DFT results

We ran r2SCAN+rVV10 shifted to the HSE06 gap on La2CBr2 [R-3m] and found that its computed blueshift of the absorption onset from the bandgap is 0.03 eV, its E_onset (direct absorption, α = 10/μm) is 1.32 eV, its optical absorption coefficient for vertical transitions at a wavelength of 589 nm is 17 per μm and its maximum theoretical PV efficiency for a 0.5-micrometer-thick absorber (direct absorption only) is 30.6 %. When SnSe2 [Ibam, no. 72] is calculated with r2SCAN+rVV10 shifted to the HSE06 gap, the computed blueshift of the absorption onset from the bandgap is 0.50 eV, the E_onset (direct absorption, α = 10/μm) is 2.91 eV, the optical absorption coefficient for vertical transitions at a wavelength of 589 nm is 0.00 per μm and the maximum theoretical PV efficiency for a 0.5-micrometer-thick absorber (direct absorption only) is 8.1 %. When CsFe2AuBr8 [C2/m, no. 12] is calculated with r2SCAN+U+rVV10 shifted to the HSE06 gap, the computed blueshift of the absorption onset from the bandgap is 0.07 eV, the E_onset (direct absorption, α = 10/μm) is 2.37 eV, the optical absorption coefficient for vertical transitions at a wavelength of 589 nm is 0.00 per μm and the maximum theoretical PV efficiency for a 0.5-micrometer-thick absorber (direct absorption only) is 17.6 %. We ran r2SCAN+rVV10 shifted to the HSE06 gap on Ba2SrCaTe4 [P2/m, no. 10] and found that its computed blueshift of the absorption onset from the bandgap is 0.62 eV, its E_onset (direct absorption, α = 10/μm) is 3.02 eV, its optical absorption coefficient for vertical transitions at a wavelength of 589 nm is 0.00 per μm and its maximum theoretical PV efficiency for a 0.5-micrometer-thick absorber (direct absorption only) is 5.1 %. When HgPSe2S [P-1, no. 2] is calculated with r2SCAN+rVV10 shifted to the HSE06 gap, the computed blueshift of the absorption onset from the bandgap is 0.43 eV, the E_onset (direct absorption, α = 10/μm) is 3.12 eV, the optical absorption coefficient for vertical transitions at a wavelength of 589 nm is 0.00 per μm and the maximum theoretical PV efficiency for a 0.5-micrometer-thick absorber (direct absorption only) is 8.7 %. We ran r2SCAN+rVV10 shifted to the HSE06 gap on ZnMnTe2 [R3m, no. 160] and found that its computed blueshift of the absorption onset from the bandgap is 0.14 eV, its E_onset (direct absorption, α = 10/μm) is 3.05 eV, its optical absorption coefficient for vertical transitions at a wavelength of 589 nm is 0.00 per μm and its maximum theoretical PV efficiency for a 0.5-micrometer-thick absorber (direct absorption only) is 13.0 %. We ran r2SCAN+rVV10 shifted to the HSE06 gap on Rb4Te2S5 [Cm, no. 8] and found that its computed blueshift of the absorption onset from the bandgap is 0.20 eV, its E_onset (direct absorption, α = 10/μm) is 3.52 eV, its optical absorption coefficient for vertical transitions at a wavelength of 589 nm is 0.00 per μm and its maximum theoretical PV efficiency for a 0.5-micrometer-thick absorber (direct absorption only) is 11.6 %. We ran r2SCAN+rVV10 shifted to the HSE06 gap on Y4N2Te3 [Pnna, no. 52] and found that its computed blueshift of the absorption onset from the bandgap is 0.35 eV, its E_onset (direct absorption, α = 10/μm) is 3.00 eV, its optical absorption coefficient for vertical transitions at a wavelength of 589 nm is 0.00 per μm and its maximum theoretical PV efficiency for a 0.5-micrometer-thick absorber (direct absorption only) is 11.0 %. We ran r2SCAN shifted to the HSE06 gap + SOC on KLi2Bi3S6 [C2/m] and found that its computed blueshift of the absorption onset from the bandgap is 0.33 eV, its E_onset (direct absorption, α = 10/μm) is 2.28 eV, its optical absorption coefficient for vertical transitions at a wavelength of 589 nm is 4.9 per μm and its maximum theoretical PV efficiency for a 0.5-micrometer-thick absorber (direct absorption only) is 22.0 %. We ran r2SCAN+rVV10 shifted to the HSE06 gap on Ba6As2NBr3 [C2/m, no. 12] and found that its computed blueshift of the absorption onset from the bandgap is 0.13 eV, its E_onset (direct absorption, α = 10/μm) is 2.53 eV, its optical absorption coefficient for vertical transitions at a wavelength of 589 nm is 4.8 per μm and its maximum theoretical PV efficiency for a 0.5-micrometer-thick absorber (direct absorption only) is 22.9 %. We ran r2SCAN shifted to the HSE06 gap on Sr2CaPuO6 [P2_1/c, no. 14] and found that its computed blueshift of the absorption onset from the bandgap is 0.22 eV, its E_onset (direct absorption, α = 10/μm) is 4.31 eV, its optical absorption coefficient for vertical transitions at a wavelength of 589 nm is 0.00 per μm and its maximum theoretical PV efficiency for a 0.5-micrometer-thick absorber (direct absorption only) is 2.9 %. We ran r2SCAN shifted to the HSE06 gap on TlNpMoO6 [P-31c, no. 163] and found that its computed blueshift of the absorption onset from the bandgap is 0.25 eV, its E_onset (direct absorption, α = 10/μm) is 4.16 eV, its optical absorption coefficient for vertical transitions at a wavelength of 589 nm is 0.00 per μm and its maximum theoretical PV efficiency for a 0.5-micrometer-thick absorber (direct absorption only) is 9.0 %.